First-principles data

La-V-Sn compound LaV6Sn6 (P6/mmm, hexagonal); DFT-r2SCAN; calculated band gap 0.0 eV
Mn-Au-Ga compound MnAu2Ga (Fm-3m, cubic), (110) face, film thickness 6.7 Å; WC; calculated band gap 0.0 eV
MgMo4Ir5 (P4/mmm), (101) surface, 11.0 Å film; r²SCAN+rVV10; calculated band gap 0.0 eV
U4Ir4TlIn (P4/m); DFT-HSE06; calculated band gap 0.0 eV